When AgPN2 (space group #122) is calculated with DFT (PBEsol), the elastic modulus C13 is 165.0 GPa, the elastic modulus C33 is 274.0 GPa, the elastic modulus C44 is 104.7 GPa, the Voigt-Reuss-Hill Poisson ratio ν_VRH is 0.317, the isotropic aggregate VP is 6.978 km/s and the transverse elastic wave velocity in the polycrystal is 3.614 km/s.
When AlBiCl6 (space group #149) is calculated with rVV10, the elastic modulus C13 is 2.69 GPa, the elastic modulus C33 is 22.67 GPa, the elastic modulus C44 is 2.02 GPa and the Voigt-Reuss-Hill Poisson ratio ν_VRH is 0.344.
When Hf2PtS6 (space group #164) is calculated with rVV10, the elastic modulus C13 is 15.21 GPa, the elastic modulus C33 is 41.14 GPa, the elastic modulus C44 is 12.74 GPa and the Voigt-Reuss-Hill Poisson ratio ν_VRH is 0.235.
We ran r2SCAN meta-GGA on Ir2NiGa (space group P4/mmm) and found that its elastic modulus C13 is 237.5 GPa, its elastic modulus C33 is 351.1 GPa, its elastic modulus C44 is 173.4 GPa, its Voigt-Reuss-Hill Poisson ratio ν_VRH is 0.339, its isotropic aggregate VP is 4.984 km/s and its transverse elastic wave velocity in the polycrystal is 2.459 km/s.
We ran DFT (PBEsol) on CuSnSbTe (space group #160) and found that its elastic modulus C13 is 30.90 GPa, its elastic modulus C33 is 95.21 GPa, its elastic modulus C44 is 16.83 GPa, its Voigt-Reuss-Hill Poisson ratio ν_VRH is 0.325, its isotropic aggregate VP is 3.582 km/s and its transverse elastic wave velocity in the polycrystal is 1.822 km/s.
When LiAgSc2S4 (space group #82) is calculated with DFT (PBEsol), the elastic modulus C13 is 45.65 GPa, the elastic modulus C33 is 61.74 GPa, the elastic modulus C44 is 13.35 GPa, the Voigt-Reuss-Hill Poisson ratio ν_VRH is 0.407, the isotropic aggregate VP is 4.474 km/s and the transverse elastic wave velocity in the polycrystal is 1.774 km/s.
When HfPtO4 (space group #109) is calculated with DFT (PBEsol), the elastic modulus C13 is 201.2 GPa, the elastic modulus C33 is 387.9 GPa, the elastic modulus C44 is 86.73 GPa, the Voigt-Reuss-Hill Poisson ratio ν_VRH is 0.346, the isotropic aggregate VP is 5.750 km/s and the transverse elastic wave velocity in the polycrystal is 2.788 km/s.
When La2SbTe (space group #166) is calculated with HSE06 hybrid DFT, the elastic modulus C13 is 44.93 GPa, the elastic modulus C33 is 78.16 GPa, the elastic modulus C44 is 48.21 GPa, the Voigt-Reuss-Hill Poisson ratio ν_VRH is 0.274, the isotropic aggregate VP is 3.914 km/s and the transverse elastic wave velocity in the polycrystal is 2.186 km/s.
When MgHg2Zn2Te5 (space group I-4m2) is calculated with DFT (PBEsol), the elastic modulus C13 is 36.88 GPa, the elastic modulus C33 is 58.08 GPa, the elastic modulus C44 is 22.12 GPa, the Voigt-Reuss-Hill Poisson ratio ν_VRH is 0.333, the isotropic aggregate VP is 3.227 km/s and the transverse elastic wave velocity in the polycrystal is 1.614 km/s.
We ran HSE06 hybrid DFT on Cs2GaF5 (space group #123) and found that its elastic modulus C13 is 14.99 GPa, its elastic modulus C33 is 73.45 GPa, its elastic modulus C44 is 12.31 GPa, its Voigt-Reuss-Hill Poisson ratio ν_VRH is 0.268, its isotropic aggregate VP is 3.160 km/s and its transverse elastic wave velocity in the polycrystal is 1.780 km/s.
We ran HSE06 hybrid DFT on Rh2ZnAl (space group #123) and found that its elastic modulus C13 is 139.8 GPa, its elastic modulus C33 is 310.7 GPa, its elastic modulus C44 is 117.1 GPa, its Voigt-Reuss-Hill Poisson ratio ν_VRH is 0.276, its isotropic aggregate VP is 6.050 km/s and its transverse elastic wave velocity in the polycrystal is 3.368 km/s.
We ran r2SCAN meta-GGA on GdNiAs (space group #194) and found that its elastic modulus C13 is 74.69 GPa, its elastic modulus C33 is 132.7 GPa, its elastic modulus C44 is 56.70 GPa, its maximum atom-resolved spin moment is 7.124 Bohr magnetons, its Voigt-Reuss-Hill Poisson ratio ν_VRH is 0.299 and its isotropic aggregate VP is 4.606 km/s.
When Zn6HgS6Se (space group #160) is calculated with DFT (PBEsol), the elastic modulus C13 is 46.18 GPa, the elastic modulus C33 is 136.2 GPa, the elastic modulus C44 is 25.84 GPa, the Voigt-Reuss-Hill Poisson ratio ν_VRH is 0.321, the isotropic aggregate VP is 4.737 km/s and the transverse elastic wave velocity in the polycrystal is 2.433 km/s.
When IrPd (space group #187) is calculated with DFT (PBEsol), the elastic modulus C13 is 208.7 GPa, the elastic modulus C33 is 433.0 GPa, the elastic modulus C44 is 58.40 GPa, the direction-averaged Drude plasma frequency is 6.546 eV, the ab-plane unscreened plasma frequency is 6.524 eV and the unscreened plasma frequency along c is 6.588 eV.
We ran DFT (PBEsol) on Na4BaSb2 (space group R-3m) and found that its elastic modulus C13 is 11.93 GPa, its elastic modulus C33 is 37.33 GPa, its elastic modulus C44 is 12.85 GPa, its Voigt-Reuss-Hill Poisson ratio ν_VRH is 0.235, its isotropic aggregate VP is 3.513 km/s and its transverse elastic wave velocity in the polycrystal is 2.067 km/s.
We ran BLYP on Ba2Ag (space group I4/mmm) (remark: doubtful: it relaxed to a cell whose proportions differ from the given one's by over 8%) and found that its elastic modulus C13 is 15.93 GPa, its elastic modulus C33 is 32.29 GPa, its elastic modulus C44 is 10.26 GPa, its Voigt-Reuss-Hill Poisson ratio ν_VRH is 0.313, its isotropic aggregate VP is 2.651 km/s and its transverse elastic wave velocity in the polycrystal is 1.383 km/s.